gas-phase reaction Sc(Me-amd)Cp2 → Sc(CH3NC(CH3)NCH2)Cp2 + H, Me-amd: N,N'-dimethylacetamidinate; ωB97M(2)//PBE0-D3(BJ) (remark: not checked against measurements); enthalpy change for the reaction at 298 K 360.7 kJ/mol